Simulation summary

GGA-PBEsol gives WPt2Cu (P4/mmm) (+1.5% biaxial strain in the (100) plane, other dimensions held) (remark: without LO-TO splitting) a highest Γ-point phonon frequency of 199 cm-1.
r²SCAN gives Cu1 F6 Ge1 (P$\bar{1}$, #2) (remark: without LO-TO splitting) a highest Γ-point phonon frequency of 658 cm-1.
r²SCAN predicts that Co1 Ru1 Sc1 Zr1 (P4mm, #99) (biaxial ε$_∥$ = +1.2%, (100) plane) has a near-Fermi-level density of states (DOS, window half-width ≈ 0.2 eV) of 0.409 states/eV per atom, a Fermi-surface average of v$_F$ of 3.405 10⁵ m/s, a strain-induced change in total energy of 4.761 meV atom⁻¹ and an average in-plane stress (σ$_{xx}$ + σ$_{yy}$)/2 (tensile > 0) of 3.715 GPa.
r²SCAN predicts that Al5PAs4 (I-4) has a calculated E$_{gap}$ of 1.82 eV.